Compound	System	Functional	Remark	Result
β-silicon nitride	platinum interstitial, charge -1, spin 1/2, about C3h symmetry, nucleus: Si with 4 N at 1.72 to 1.74 Å, 3.97 Å from the atom with the most spin, mean of 6 alike	HSE06	this charge is never the stable one; the isotropic part lacks core polarization	principal ²⁹Si hyperfine value (smallest in size) -0.34 MHz; principal ²⁹Si hyperfine value (middle in size) 0.47 MHz; principal ²⁹Si hyperfine value (largest in size) 0.85 MHz
gaseous SiFCl2I	name: dichlorofluoroiodosilane	B2GP-PLYP-D3(BJ)//ωB97X-D3(BJ)	-	vertical ionization energy 10.28 eV; adiabatic ionization energy 9.87 eV
amorphous indium gallium zinc oxide with an atomic ratio of In:Ga:Zn = 2:3:1	O atom (bonded to 3 In; 3.33 Å from the defect) at an O vacancy holding two H (charge 0; as two H on metals; the missing O was bonded to 2 In, 1 Ga and 1 Zn; nearest metals In at 1.8 Å, Ga at 2.1 Å, Zn at 2.4 Å, In at 2.4 Å and In at 3.4 Å)	r2SCAN	such values missed their lab check; a learned potential made the glass	quadrupole coupling C_Q of ¹⁷O 4.18 MHz; field-gradient asymmetry η 0.82
one oxygen atom introduced into the amorphous Ti$_{35}$Al$_{15}$N$_{50}$ structure	in one cell, at the highest saddle of the easiest endless path, with nearby atoms Ti 1.86, Ti 1.95, N 2.51 Å away, without zero-point energy	PBEsol on rescaled r2SCAN geometries	not checked against measurements; the glass itself settled at a saddle, which makes this unsure; for H in metallic glasses such barriers are mostly above the measured ones; a learned potential made the glass	activation energy of permeation (per atom, from triplet O2 gas) -1.74 eV; activation energy of diffusion 3.43 eV